B diffusion into the Si-terminated ZrSi2(021) surface, axes c < a < b, 1.6 B atoms/nm², from its most stable site up to 2.58 Å deep to that 2.58 to 5.16 Å deep
functional: RPBE on rescaled rev-vdW-DF2 geometries
remark: not checked against measurements; metastable, as a structure with a displaced host atom lies lower; the saddle leads to a state with a displaced host atom
zero-point-exclusive overall barrier height: 1.26 eV

S out-diffusion at the Si-terminated hex-MoSi2(10-11) surface, θ_S = 1.4 nm⁻², IS: lowest subsurface minimum at depth ≤ 2.15 Å, FS: lowest on-surface minimum
functional: BEEF-vdW on rescaled rev-vdW-DF2 geometries
remark: not checked against measurements; a host atom moved far off its site; metastable, as a structure with a displaced host atom lies over 1 eV lower; a lower minimum on the inner side makes the barrier from there higher; the saddle leads to a state with a displaced host atom
zero-point-exclusive overall barrier height: 0.05 eV

Cl diffusion into the Si-terminated NbSi2(10-12) surface, 1.0 × 10¹⁴ Cl atoms/cm², from the preferred adsorption site to the preferred site up to 2.15 Å below the surface
functional: rev-vdW-DF2
remark: not checked against measurements; a host atom moved far off its site; a lower route may have been missed
zero-point-exclusive overall barrier height: 6.69 eV

(100) facet of LiF, ligand transfer F* + SiI(CH3)3 → I* + SiF(CH3)3, which hands I to a top Li atom (originally bonded to 5 F), A = 1.18 nm² per surface cell
functional: RPBE//r²SCAN+rVV10
remark: r2SCAN+rVV10 missed its lab check on barriers; the product has a lower form
overall activation barrier including product desorption (maximum energy increase from any state to a subsequent one): 1.87 eV

hydroxyl-covered (0001) face of hexagonal La2O3 with an areal density of 10.0 OH nm⁻², reaction O-H* + O-Ta(NMe2)4* → (O)2Ta(NMe2)3* + HNMe2 (later ligand exchange; following O-H* + Ta(NMe2)5 → O-Ta(NMe2)4* + HNMe2; the grafted Ta is bonded to one O of the surface), lateral cell area of 1.20 nm²
functional: HSE06-D3(BJ)//r²SCAN+rVV10
remark: r2SCAN+rVV10 missed its lab check on barriers; the path ends above the lowest product, and the step's own rise may be far lower
effective energy barrier including the desorption step (largest climb from any state to any later state): 1.09 eV

zb-ZnS(110) at one H2S per top-layer Zn, with 1/3 of the H2S dissociated into SH and H, reaction S-H* + Ti(NMe2)4 → S-Ti(NMe2)3* + HNMe2 (first ligand exchange), lateral cell area of 1.22 nm²
functional: HSE06-D3(BJ)//r²SCAN+rVV10
remark: r2SCAN+rVV10 missed its lab check on barriers; no saddle was found; the barrier from the intact adsorbed state is unknown; the reference surface relaxed to a lower form
effective energy barrier including the desorption step (largest climb from any state to any later state): 0.70 eV

F diffusion into the Al/Ru-terminated RuAl(110) surface, most weakly bound F adatom at a coverage of 5.3 atoms/nm² (4 per cell), the rest remaining adsorbed, from its most stable surface site to its most stable subsurface site within 2.15 Å of the surface
functional: RPBE on rescaled rev-vdW-DF2 geometries
remark: not checked against measurements
zero-point-exclusive overall barrier height: 4.19 eV

β-Si3N4(0001) with 6.0 NH2 and 6.0 NH per nm², etch step (*N)2(*NH)SiCl + HCl(g) + H2O(g) → (*N)(*NH)SiCl2 + *NH + H2O(g) (HCl breaking the Si-N back bond (to *N), with H2O as the proton's relay), 1.50 nm² cell
functional: r²SCAN+rVV10
remark: this method missed its lab check on barriers; a better way to the gas may need less; a higher saddle may lie on the way; a proton is already shared or passed in the adsorbed state
overall E_a (max. rise from any state to a later one, incl. desorption): 3.72 eV

inward diffusion of O at the Cu(100) surface, the most weakly bound atom of an adsorbed layer of 5.1 O atoms/nm² (3 per cell), with the others left on the surface, from its most stable site on the surface to that up to 2.15 Å deep
functional: rev-vdW-DF2
remark: not checked against measurements
zero-point-exclusive overall barrier height: 1.59 eV
shift in activation energy due to zero-point vibrations: -0.02 eV
prefactor of the rate constant at 300 °C: 6.8e+12 s⁻¹

4H-SiC(0001), with one H on each top Si atom, etch step (*C)3Si• + Br2(g) → (*C)3SiBr + Br(g) (the dangling bond taking Br from Br2), 0.98 nm² cell
functional: rev-vdW-DF2//r²SCAN+rVV10
remark: r2SCAN+rVV10 missed its lab check on barriers; no saddle was found; on the hexagonally stacked one of this polytype's two terraces; semilocal DFT tends to lower or remove radicals' barriers
overall E_a (max. rise from any state to a later one, incl. desorption): 0.45 eV

Cl diffusion into the Ni/Si-terminated NiSi(111) surface, axes b < a < c, 1.3 Cl atoms/nm², from its most stable site on the surface to that 2.15 to 4.3 Å deep
functional: rev-vdW-DF2
remark: not checked against measurements; a whole plane shifted sideways, so it may depend on the slab's size; the saddle leads to a state with a displaced host atom
zero-point-exclusive overall barrier height: 6.88 eV

GaF3(01-12), fivefold site, ligand transfer F* + TiCl4 → Cl* + TiFCl3, which hands Cl to a top Ga atom (originally bonded to 5 F), A = 2.01 nm² per surface cell
functional: r²SCAN+rVV10
remark: this method missed its lab check on barriers; a more strongly bound state lies off this path; no saddle was found; the ligand ends on another atom
overall activation barrier including product desorption (maximum energy increase from any state to a subsequent one): 1.25 eV

S diffusion toward the bulk at the Mo(111) surface, 1.9 S/nm², surface → subsurface (2.15–4.3 Å), most stable sites
functional: r²SCAN+rVV10 on rescaled rev-vdW-DF2 geometries
remark: not checked against measurements; the saddle leads to a state with a displaced host atom
zero-point-exclusive overall barrier height: 6.99 eV

HfF4(100), ligand transfer F* + In(CH3)3 → CH3* + InF(CH3)2, which hands CH3 to a top Hf atom (originally bonded to 6 F), 1.52 nm² cell
functional: ωB97M-V//r²SCAN+rVV10
remark: r2SCAN+rVV10 missed its lab check on barriers; a more strongly bound state lies off this path
overall activation barrier including product desorption (maximum energy increase from any state to a subsequent one): 2.17 eV

uncovered monoclinic WO3 (001), etch step *OH + *OH → *O + H2O(g) (H2O forming from OH and a neighbouring OH; once the site has reacted with 2 HF), A = 1.08 nm² per surface cell
functional: HSE06-D3(BJ)//r²SCAN+rVV10
remark: not checked against measurements; a better way to the gas may need less; the initial surface may have a lower form
overall activation barrier including product desorption (maximum energy increase from any state to a subsequent one): 2.02 eV

diffusion of subsurface B toward the Co/Si-terminated CoSi2(110) surface, θ_B = 1.2 nm⁻², IS: lowest subsurface minimum at depth ≤ 2.15 Å, FS: lowest on-surface minimum
functional: r²SCAN+rVV10 on rescaled rev-vdW-DF2 geometries
remark: not checked against measurements; a host atom moved far off its site
zero-point-exclusive overall barrier height: 0.36 eV

α-cristobalite SiO2(101) with 4.9 single silanols per nm², reaction O-Ta(NtBu)(NEtMe)2* + H2O → O-Ta(NtBu)(NEtMe)(OH)* + HNEtMe (co-reactant's ligand exchange; following O-H* + Ta(NtBu)(NEtMe)3 → O-Ta(NtBu)(NEtMe)2* + HNEtMe; the grafted Ta is bonded to one O of the surface), 1.63 nm² cell
functional: HSE06-D3(BJ)//r²SCAN+rVV10
remark: r2SCAN+rVV10 missed its lab check on barriers; a higher saddle may lie on the way; a lower path may exist; the path ends above the lowest product, and the step's own rise may be far lower; the reference surface relaxed to a lower form
overall E_a (max. rise from any state to a later state, incl. desorption): 0.92 eV

Si diffusion toward the bulk at the Rh(111) surface, 1.8 Si/nm², surface → subsurface (2.15–4.3 Å), most stable sites
functional: RPBE on rescaled rev-vdW-DF2 geometries
remark: not checked against measurements; the saddle leads to a state with a displaced host atom
zero-point-exclusive overall barrier height: 2.57 eV

bare amorphous HfO2, etch step *OH + *OH → *O + H2O(g) (H2O forming from OH and a neighbouring OH; once the site has reacted with 2 HBr), 1.19 nm² cell
functional: ωB97M-V//r²SCAN+rVV10
remark: not checked against measurements; a higher saddle may lie on the way; one patch of a glass that a learned potential made; the initial surface may have a lower form
overall activation barrier including product desorption (maximum energy increase from any state to a subsequent one): 1.78 eV

amorphous InGaZnO4 with 6.9 OH groups per square nanometer, reaction O-H* + O-SiMe2(NMe2)* → (O)2SiMe2* + HNMe2 (later ligand exchange; following O-H* + SiMe2(NMe2)2 → O-SiMe2(NMe2)* + HNMe2; the grafted Si is bonded to one O of the surface), lateral cell area of 1.16 nm²
functional: ωB97M-V//r²SCAN+rVV10
remark: r2SCAN+rVV10 missed its lab check on barriers; a higher saddle may lie on the way; may be largely strain; one patch of a glass that a learned potential made; other bonds change too; the path ends above the lowest product, and the step's own rise may be far lower; the saddle covers only part of the step
effective energy barrier including the desorption step (largest climb from any state to any later state): 1.17 eV

diffusion of subsurface B toward the Si/Ti-terminated TiSi(210) surface, axes b < c < a, 1.0 B atoms/nm², from its most stable site 2.15 to 4.3 Å deep to that up to 2.15 Å deep
functional: r²SCAN+rVV10 on rescaled rev-vdW-DF2 geometries
remark: not checked against measurements
zero-point-exclusive overall barrier height: 1.89 eV

H diffusion into the Si/Ti-terminated Ti5Si3(0001) surface, 2.1 H/nm², most stable site at depth ≤ 2.15 Å → most stable site at 2.15–4.3 Å depth
functional: r²SCAN+rVV10 on rescaled rev-vdW-DF2 geometries
remark: not checked against measurements; the slab may have a lower magnetic state
zero-point-exclusive overall barrier height: 0.41 eV

unterminated a-Al2O3 slab, etch step *OH + *OH → *O + H2O(g) (H2O forming from OH and a neighbouring OH; once the site has reacted with 2 HF), at a site with one O that starts bonded to H at 0.97, Al at 1.86 and Al at 1.87 Å, whose 0.97 Å bond breaks, 1.11 nm² cell
functional: rev-vdW-DF2//r²SCAN+rVV10
remark: not checked against measurements; a higher saddle may lie on the way; includes a rearrangement after desorption; one patch of a glass that a learned potential made; the initial surface may have a lower form
overall E_a (max. rise from any state to a later one, incl. desorption): 1.75 eV

YF3(010), ligand transfer F* + TiCl4 → Cl* + TiFCl3, which hands Cl to a top Y atom (originally bonded to 8 F), 1.66 nm² cell
functional: r²SCAN+rVV10
remark: this method missed its lab check on barriers; a higher saddle may lie on the way; a lower path may exist; a more strongly bound state lies off this path; the saddle may be that of another motion
overall activation barrier including product desorption (maximum energy increase from any state to a subsequent one): 1.11 eV

outward diffusion of B at the Si-terminated C49-TiSi2(021) surface, axes a < c < b, 1.2 B atoms/nm², from its most stable site 2.37 to 4.73 Å deep to that up to 2.37 Å deep
functional: r²SCAN+rVV10 on rescaled rev-vdW-DF2 geometries
remark: not checked against measurements; the real surface would probably be partly covered by its own adatoms; a host atom moved far off its site; the saddle leads to a state with a displaced host atom
zero-point-exclusive overall barrier height: 1.33 eV

m-ZrO2(-111) surface hydroxylated with 4.5 bridge-bonded OH per nm², reaction O-H* + ZrCp(NMe2)3 → O-Zr(C5H5)(NMe2)2* + HNMe2 (first ligand exchange), lateral cell area of 1.33 nm²
functional: HSE06-D3(BJ)//r²SCAN+rVV10
remark: r2SCAN+rVV10 missed its lab check on barriers; the path ends above the lowest product, and the step's own rise may be far lower; the saddle covers only part of the step; the saddle may be that of another motion
effective energy barrier including the desorption step (largest climb from any state to any later state): 0.32 eV

6-coordinate surface site on α-AlF3(01-12), ligand transfer F* + BBr3 → Br* + BFBr2, which hands Br to a top Al atom (originally bonded to 6 F), A = 1.92 nm² per surface cell
functional: r²SCAN+rVV10
remark: this method missed its lab check on barriers; a more strongly bound state lies off this path
overall activation barrier including product desorption (maximum energy increase from any state to a subsequent one): 1.07 eV

amorphous Ta2O5 with 4.7 OH per nm², reaction O-H* + Zr(NEtMe)4 → O-Zr(NEtMe)3* + HNEtMe (first ligand exchange), 1.27 nm² cell
functional: r²SCAN+rVV10
remark: this method missed its lab check on barriers; no saddle was found; one patch of a glass that a learned potential made; the path ends above the lowest product, and the step's own rise may be far lower
effective energy barrier including the desorption step (largest climb from any state to any later state): 1.12 eV

β-ZrF4(100), ligand transfer F* + TiBr4 → Br* + TiFBr3, which hands Br to a top Zr atom (originally bonded to 6 F), 1.54 nm² cell
functional: HSE06-D3(BJ)//r²SCAN+rVV10
remark: r2SCAN+rVV10 missed its lab check on barriers; a higher saddle may lie on the way; a more strongly bound state lies off this path; the saddle may be that of another motion
overall activation barrier including product desorption (maximum energy increase from any state to a subsequent one): 0.99 eV

fluorinated β-phase Ga2O3(010) with 11.6 F per square nanometre, ligand transfer F* + Hhfac → hfac* + HF, which hands hfac to a top Ga atom (originally bonded to 3 F and 2 O), A = 1.37 nm² per surface cell
functional: r²SCAN+rVV10
remark: this method missed its lab check on barriers; a lower path may exist; a more strongly bound state lies off this path; the surface is metastable, as it has a lower form
overall activation barrier including product desorption (maximum energy increase from any state to a subsequent one): 0.94 eV

B out-diffusion at Al-terminated NiAl(100), B areal density 1.5 nm⁻², from the energetically preferred site 2.15–4.3 Å below the surface to that in the top 2.15 Å
functional: r²SCAN+rVV10 on rescaled rev-vdW-DF2 geometries
remark: not checked against measurements; run without spin, though it may be magnetic; a lower route may have been missed
zero-point-exclusive overall barrier height: 0.27 eV

AlN(0001) with 0.75 ML F (relative to top-layer Al), ligand transfer F* + BCl3 → Cl* + BFCl2, which hands Cl to a top Al atom (originally bonded to 3 N and 3 F), A = 1.33 nm² per surface cell
functional: RPBE//r²SCAN+rVV10
remark: r2SCAN+rVV10 missed its lab check on barriers; a higher saddle may lie on the way; a more strongly bound state lies off this path; the polar slab has an unscreened field
overall activation barrier including product desorption (maximum energy increase from any state to a subsequent one): 0.61 eV